According to optB88-vdW, Ge2BiInTe5 [P3m1] has an average DOS within approximately ±0.4 eV of the Fermi level of 0.310 states/eV per atom. According to r2SCAN+SOC, Al substituting for Au in A15 V3Au [Pm-3n] (1 in 8) has an average DOS within approximately ±0.4 eV of the Fermi level of 1.206 states/eV per atom. According to LDA, MAX-phase Ti2GaN has an average DOS within approximately ±0.4 eV of the Fermi level of 0.438 states/eV per atom. At the HSE06 level, a copper substitutional on nickel in K2PdNiH6 [P-3m1] (1/6 substitution) shows an average DOS within approximately ±0.4 eV of the Fermi level of 0.063 states/eV per atom. At the PBEsol level, NdRu4Sb12 [Im-3] shows an average DOS within approximately ±0.4 eV of the Fermi level of 0.816 states/eV per atom, a spin polarisation of the electronic states near the Fermi level of 31.39 % and a highest spin moment of any atom of 3.165 Bohr magnetons. At the mTASK level, Ni5Ru3Si12 [C222] shows an average DOS within approximately ±0.4 eV of the Fermi level of 0.409 states/eV per atom. According to r2SCAN, a zinc substitutional on platinum in ScPtGe [Pnma] (1/8 substitution) has an average DOS within approximately ±0.4 eV of the Fermi level of 0.378 states/eV per atom. At the r2SCAN+SOC level, a tin substitutional on aluminum in Y3AlC3 [Pmma] (1/4 substitution) shows an average DOS within approximately ±0.4 eV of the Fermi level of 0.288 states/eV per atom. At the r2SCAN level, a neutral Cu-on-Ir antisite in HfIrCu4 [F-43m] (24-atom cell) shows an average DOS within approximately ±0.4 eV of the Fermi level of 0.523 states/eV per atom. At the PBEsol level, an arsenic substitutional on germanium (4-fold site) in BaIrGe3 [I4mm] (1/15 substitution) shows an average DOS within approximately ±0.4 eV of the Fermi level of 0.359 states/eV per atom. At the r2SCAN+rVV10 level, HfTaSeTeS2 [Pm] shows an average DOS within approximately ±0.4 eV of the Fermi level of 0.401 states/eV per atom and an excess enthalpy over a mechanical mixture of Pm HfTaSeTe3 and Pm HfTaSeS3 of 22.59 meV/atom. According to r2SCAN+SOC, a zinc substitutional on cadmium (site 2 of 3) in Cd5HgO6 [C2/m] (1/15 substitution) (remark: doubtful: the average over energy may be far from the value at the Fermi level itself, and can even change the other way) has an average DOS within approximately ±0.4 eV of the Fermi level of 0.241 states/eV per atom.